According to PW6B95-D3(BJ)//ωB97X-D3(BJ), the oxidative addition RhCl(PF₃)(g) + NH₃(g) → RhH(NH₂)Cl(PF₃)(g) (remark: the same calculation in ωB97M-V missed its lab check on activation energies) has an activation enthalpy at 298 K (from separated reactants, singlet path) of 12.3 kJ/mol.
At the ωB97M-V//PBE0-D3(BJ) level, the gas-phase reaction Te(NMe2)2 → TeH(NMe2) + MeN=CH2 (remark: not checked against measurements) shows an activation enthalpy at 298 K (one step) of 209.0 kJ/mol, a Gibbs energy of activation at 298 K and 1 bar (one step) of 206 kJ/mol, a Gibbs energy of activation at 500 K and 1 bar (one step) of 203 kJ/mol and a Gibbs energy of activation at 700 K and 1 bar (one step) of 200 kJ/mol.
According to ωB97M-V//ωB97X-D3(BJ), the vapor-phase conversion of SiF₄ and Zn(C₂H₅)₂ into SiF₃CH₂CH₃ and Zn(C₂H₅)F by exchange of ligands (remark: not checked against measurements) has an activation enthalpy at 298 K (from separated reactants, singlet path) of 73.9 kJ/mol.
According to PBE0-D3(BJ), the gas-phase reaction InEt3 + HF → InEt2F + C2H6 (remark: not checked against measurements; the reactants first form a complex; the barrier from the reactants' complex may be much higher) has an activation enthalpy at 298 K (one step, from separated reactants) of -9.8 kJ/mol and an activation entropy at 298 K and 1 bar (one step, from separated reactants) of -148 J/(mol K).
According to PW6B95-D3(BJ)//ωB97X-D3(BJ), the reaction of HfCl₄ with N₂H₄ to form Hf(NH₂NH)Cl₃ and HCl in the gas phase (remark: the same calculation in ωB97M-V missed its lab check on activation energies; the saddle lies below the separated products) has an activation enthalpy at 298 K (from separated reactants, singlet path) of 14.3 kJ/mol.
According to ωB97M-V//PBE0-D3(BJ), the gas-phase reaction InMe3 + H2O → InMe2(OH) + CH4 (remark: not checked against measurements; the barrier from the reactants' complex may be much higher) has an activation enthalpy at 298 K (one step, from separated reactants) of 40.1 kJ/mol, a Gibbs energy of activation at 298 K and 1 bar (one step, from separated reactants) of 82 kJ/mol, a Gibbs energy of activation at 500 K and 1 bar (one step, from separated reactants) of 111 kJ/mol and a Gibbs energy of activation at 700 K and 1 bar (one step, from separated reactants) of 140 kJ/mol.
According to CCSD(T)//PBE0-D3(BJ), the gas-phase reaction Se(OiPr)2 → SeH(OiPr) + Me2CO (remark: not checked against measurements) has an activation enthalpy at 298 K (one step) of 227.7 kJ/mol.
According to r2SCAN-D4//PBE0-D3(BJ), the gas-phase reaction PCl3 + NH3 → PCl2(NH2) + HCl (remark: not checked against measurements; the barrier from the reactants' complex may be much higher) has an activation enthalpy at 298 K (one step, from separated reactants) of 26.9 kJ/mol.
At the ωB97M-V//PBE0-D3(BJ) level, the gas-phase reaction Ta(nPr)Cl4 → TaHCl4 + propene (remark: not checked against measurements; the saddle lies below the separated products) shows an activation enthalpy at 298 K (one step) of 86.9 kJ/mol, a Gibbs energy of activation at 298 K and 1 bar (one step) of 89 kJ/mol, a Gibbs energy of activation at 500 K and 1 bar (one step) of 90 kJ/mol and a Gibbs energy of activation at 700 K and 1 bar (one step) of 89 kJ/mol.
At the rev-vdW-DF2//PBE0-D3(BJ) level, the gas-phase reaction SiCl3CH2CHCH2 → CH2CHCH2Cl + SiCl2 (remark: the same calculation in ωB97M-V missed its lab check on main-group barriers; the saddle lies below the separated products) shows an activation enthalpy at 298 K (one step) of 276.2 kJ/mol.
According to r2SCAN-D4//ωB97X-D3(BJ), the gas-phase abstraction NbF5 + H → NbF4 + HF (remark: the same calculation in ωB97M-V missed its lab check on activation energies) has an activation enthalpy at 298 K (from separated reactants, doublet path) of 38.4 kJ/mol.
According to r2SCAN-D4//ωB97X-D3(BJ), the gas-phase protolysis Co(acac)2 + HCOOH → Co(HCOO)(acac) + Hacac (Hacac: acetylacetone (enol), acac: acetylacetonate) (remark: the same calculation in ωB97M-V missed its lab check on activation energies; the saddle lies below the separated products) has an activation enthalpy at 298 K (from separated reactants, quartet path) of -10.9 kJ/mol.
At the ωB97M-V//PBE0-D3(BJ) level, the gas-phase reaction Y(MeCp)3 + H2O → Y(MeCp)2(OH) + MeCpH (remark: not checked against measurements; the saddle lies below the separated products; the barrier from the reactants' complex may be much higher) shows an activation enthalpy at 298 K (one step, from separated reactants) of 10.3 kJ/mol, a Gibbs energy of activation at 298 K and 1 bar (one step, from separated reactants) of 51 kJ/mol, a Gibbs energy of activation at 500 K and 1 bar (one step, from separated reactants) of 80 kJ/mol and a Gibbs energy of activation at 700 K and 1 bar (one step, from separated reactants) of 109 kJ/mol.
According to PBE0-D3(BJ), the gas-phase reaction SiMe4 + HF → SiMe3F + CH4 (remark: not checked against measurements; the barrier from the reactants' complex may be much higher) has an activation enthalpy at 298 K (one step, from separated reactants) of 138.3 kJ/mol and an activation entropy at 298 K and 1 bar (one step, from separated reactants) of -131 J/(mol K).
According to PBE0-D3(BJ), the gas-phase reaction Ru(iPr-amd)3 + H2O → Ru(OH)(iPr-amd)2 + HiPr-amd (iPr-amd: N,N'-diisopropylacetamidinato) (remark: not checked against measurements; the saddle lies below the separated products; the barrier from the reactants' complex may be much higher) has an activation enthalpy at 298 K (one step, from separated reactants) of 59.9 kJ/mol and an activation entropy at 298 K and 1 bar (one step, from separated reactants) of -174 J/(mol K).
According to CCSD(T)//ωB97X-D3(BJ), the oxidative addition PtCl₂(CO)(g) + HCl(g) → PtHCl₃(CO)(g) (remark: the same calculation in ωB97M-V missed its lab check on activation energies; its basis overbinds saddles with such heavy atoms, so the barrier is probably too low) has an activation enthalpy at 298 K (from separated reactants, singlet path) of 5.7 kJ/mol.